crystal & case & functional & remark & result \\
\hline
complex of one Hf-site La dopant and one O vacancy at the (011)-oriented head-to-tail 90° domain wall of polar orthorhombic HfO2 (Pca21) & a twin that exchanges b and c, by the operation (a,c,b), charge +1, defect at (0.5, 0, 0.5) and (0.25, -0.25, 0.75) of the non-polar parent's cell, 3-fold O site, one defect per 74 Å² of wall, wall moving with oxygen staying in its cation tetrahedron & LDA on r2SCAN+rVV10 geometries & not checked against measurements; the periodic cell distorts the wall's potential step; the wall slides freely from some places; only estimated from the clean wall's barrier; uncorrected for its images' field, which can attract the wall & highest overall energy barrier for domain-wall motion past the defect in the easier direction 0.970 eV; overall DW propagation barrier across the defect site (harder direction) 1.297 eV \\
La substituting for Hf at the 180° domain wall on (110) in ferroelectric orthorhombic (Pca2_1) Hf0.5Zr0.5O2 & with the tetragonal pattern reversed and the polar layers in register, cations ordered in planes that alternate along c, charge -1, defect at (0, 0, 0) of the non-polar parent's cell, one defect per 74 Å² of wall, wall moving with oxygen crossing the cation plane & r2SCAN+rVV10 & not checked against measurements; the wall slides freely from some places; depends on the cell's width; uncorrected for its images' field, which can attract the wall & highest overall energy barrier for domain-wall motion past the defect in the easier direction 0.415 eV; overall DW propagation barrier across the defect site (harder direction) 0.470 eV \\
Mg_Al–Hf_Al defect pair at the (21-30) 180° domain wall in wurtzite AlN & IDB* wall with one kink per 2.5 unit cells, moving by kink propagation, q = 0, defect sites (0.333, 0.667, 0) and (-0.667, -0.333, 0) in the non-polar parent cell, wall area per defect 82 Å² & HSE06 on r2SCAN+rVV10 geometries & not checked against measurements & highest overall energy barrier for domain-wall motion past the defect in the easier direction 1.147 eV; overall DW propagation barrier across the defect site (harder direction) 1.196 eV; pristine-wall migration barrier for the same area of wall 1.011 eV \\
yttrium replacing hafnium paired with a vacancy of oxygen at the 180-degree domain wall on (100) in polar orthorhombic (Pca21) HfO2 & with the tetragonal pattern reversed and the polar layers in register, charge +1, defect at (0, 0, 0) and (0.25, -0.25, -0.25) of the non-polar parent's cell, 3-fold O site, one defect per 51 Å² of wall, wall moving with oxygen crossing the cation plane & LDA on r2SCAN+rVV10 geometries & not checked against measurements; the defect changes its form as the wall passes; a layer can be half reversed, so the wall's places are only nominal; the wall slides freely from some places; uncorrected for its images' field, which can attract the wall & highest overall energy barrier for domain-wall motion past the defect in the easier direction 1.100 eV; overall DW propagation barrier across the defect site (harder direction) 1.285 eV \\
Sc_Al–Sc_Al pair at the 180° (21-30) domain wall in wurtzite AlN & IDB* wall with one kink per 2.5 unit cells, moving by kink propagation, q = 0, defect sites (0.333, 0.667, 0) and (-0.333, 0.333, -0.5) in the non-polar parent cell, wall area per defect 82 Å² & r2SCAN on r2SCAN+rVV10 geometries & not checked against measurements & highest overall energy barrier for domain-wall motion past the defect in the easier direction 1.216 eV; overall DW propagation barrier across the defect site (harder direction) 1.216 eV; pristine-wall migration barrier for the same area of wall 1.027 eV \\
Gd substituting for Hf at a (011)-oriented head-to-tail 90° domain wall in ferroelectric orthorhombic HfO2 (Pca21) & (a,c,b) twin with b and c interchanged, q = -1, defect site (0, 0, 0) in the nonpolar reference cell, 1 defect per 74 Å² of DW, DW migration with each O staying inside its cation tetrahedron & r2SCAN+rVV10 & not checked against measurements; the periodic cell distorts the wall's potential step; the wall slides freely from some places; uncorrected for its images' field, which can attract the wall & highest overall energy barrier for domain-wall motion past the defect in the easier direction 0.279 eV; overall DW propagation barrier across the defect site (harder direction) 0.328 eV \\
B_Al–Sc_Al defect pair at the (11-20) 180° domain wall in wurtzite AlN & inversion domain boundary of armchair type, boundary area per complex 107 Å², charge state 0, constituents at (0.333, 0.667, 0) and (-0.667, -0.333, 0) in the nonpolar reference structure, boundary forced to stay flat as it advances & HSE06 on r2SCAN+rVV10 geometries & not checked against measurements & highest overall energy barrier for domain-wall motion past the defect in the easier direction 2.271 eV; overall DW propagation barrier across the defect site (harder direction) 2.271 eV; pristine-wall migration barrier for the same area of wall 2.017 eV \\